Within r2SCAN meta-GGA, orthorhombic La$_{4}$O$_{4}$Se$_{3}$ (Amm2, #38) is found to have a largest component of the Pockels tensor of 10.3 pm/V, a max. electro-optic FOM (n³r) of 310 pm/V and a maximum n³r/ε with ε along the applied field of 23.4 pm/V. Within r2SCAN meta-GGA, monoclinic CdCu$_{2}$S$_{3}$SiTe (Cm, #8) is found to have a largest component of the Pockels tensor of 4.96 pm/V, a max. electro-optic FOM (n³r) of 114 pm/V and a maximum n³r/ε with ε along the applied field of 10.7 pm/V. Within r²SCAN and r²SCAN+rVV10, tetragonal Ca$_{4}$P$_{2}$Te (I$\bar{4}$2d, #122) is found to have a largest component of the Pockels tensor of 1.46 pm/V, a max. electro-optic FOM (n³r) of 30.7 pm/V and a maximum n³r/ε with ε along the applied field of 1.71 pm/V. RbAu(IO3)4 (C2) was studied in r2SCAN meta-GGA, where its largest component of the Pockels tensor equals 9.05 pm/V, its max. electro-optic FOM (n³r) equals 67.8 pm/V and its maximum n³r/ε with ε along the applied field equals 8.12 pm/V. orthorhombic GeNa$_{2}$O$_{3}$ (Cmc2$_{1}$, #36) was studied in r2SCAN meta-GGA, where its largest component of the Pockels tensor equals 1.01 pm/V, its max. electro-optic FOM (n³r) equals 4.28 pm/V and its maximum n³r/ε with ε along the applied field equals 0.58 pm/V. Within r2SCAN meta-GGA, Pr(HCO2)3 (R3m) is found to have a largest component of the Pockels tensor of 3.74 pm/V, a max. electro-optic FOM (n³r) of 18.6 pm/V and a maximum n³r/ε with ε along the applied field of 2.58 pm/V. Within r²SCAN and r²SCAN+rVV10, KAs (P212121) is found to have a largest component of the Pockels tensor of 2.62 pm/V, a max. electro-optic FOM (n³r) of 33.4 pm/V and a maximum n³r/ε with ε along the applied field of 3.38 pm/V. Ag2SnSiS4 (Pmn21) was studied in r2SCAN meta-GGA, where its largest component of the Pockels tensor equals 4.67 pm/V, its max. electro-optic FOM (n³r) equals 99.4 pm/V and its maximum n³r/ε with ε along the applied field equals 4.31 pm/V.